First-principles data

compound	system	functional	remark	Si 2p CLS vs. the same atom with the defect absent [eV]
SiO2 on Si(001) (model 2)	Si atom (bonded to 2 O at 1.59 to 1.61 Å, 1 Cl at 2.10 Å and 1 Si at 2.38 Å; bonded to the added Cl; 0.6 Å into the Si from the interface) at a regular Si-Si bond with added H and Cl (charge 0; 1.0 Å into the Si from the interface) in a stack	r2SCAN ΔSCF on HSE06 geometries	atoms' shifts narrowly missed their lab check; one small model of the interface; the frozen core made Si's shifts 12% too large in test molecules	1.01